First-principles data

## isolated slab with 8 metal-atom layers built from bulk P21/c ZrO₂ in the (111) orientation, with 4 × (O replaced by 2 F) on each face per 49 Å² cell
r²SCAN+rVV10 results
remark: not checked against measurements; the k-mesh can miss a band edge
mean ionization potential (IP) of the top and bottom surfaces: 9.81 eV
electron affinity averaged over both surfaces: 5.60 eV
theoretical bandgap (counting any surface states): 4.21 eV

## unsupported (101) nanosheet comprising 5 cationic layers of t-HfO₂ (P42/nmc), indexed on a 3.6 × 3.6 × 5.2 Å cell, 2×1 cell, bare
one-shot HSE06 on r²SCAN+rVV10 orbitals and geometries results
remark: not checked against measurements; the k-mesh can miss a band edge
mean ionization potential (IP) of the top and bottom surfaces: 7.91 eV
electron affinity averaged over both surfaces: 1.91 eV
theoretical bandgap (counting any surface states): 6.00 eV